When Se substituting for N (5-fold site) in Rb2N3I (space group P4/mbm) (1 in 12) is calculated with r2SCAN0, the calculated occupied-unoccupied gap is 2.663 eV, the total spin moment per cell is 1 μ_B and the max. atomic spin moment m<sub>s</sub> is 0.235 μ_B. When S-site I (IS) (site 2 of 3) in Sb<sub>4</sub>S<sub>3</sub>SeTe<sub>2</sub> (space group No. 160) (16.7% I-doped) is calculated with PBEsol0, the calculated occupied-unoccupied gap is 0.000 eV and the max. atomic spin moment m<sub>s</sub> is 0.184 μ_B. We ran DFT (r2SCAN) on O-site N (N<sub>O</sub>) (2-fold site) in α-sodium metavanadate (1/24 substitution) and found that its calculated occupied-unoccupied gap is 1.211 eV. When Ge-site Sb (SbGe) in In<sub>2</sub>GeTe (space group No. 122) (1/8 substitution) is calculated with DFT (r2SCAN), the calculated occupied-unoccupied gap is 0.000 eV. We ran r2SCANh on Hf-site Ta (TaHf) in tetragonal perovskite strontium hafnate (25% Ta-doped) and found that its calculated occupied-unoccupied gap is 0.000 eV. We ran DFT-PBEsol on Na16SbSe15 (space group P3m1) and found that its calculated occupied-unoccupied gap is 0.000 eV. When Ba-site Na (NaBa) (site 1 of 2) in hexagonal barium titanate (space group No. 194) (1/6 substitution) is calculated with hybrid DFT (HSE06), the calculated occupied-unoccupied gap is 1.594 eV, the total spin moment per cell is 1 μ_B and the max. atomic spin moment m<sub>s</sub> is 0.796 μ_B. We ran hybrid DFT (HSE06) on a neutral Cd vacancy defect (VCd) (site 1 of 2) in CdSnSe<sub>2</sub> (space group No. 2) (24-atom simulation cell) and found that its calculated occupied-unoccupied gap is 0.000 eV.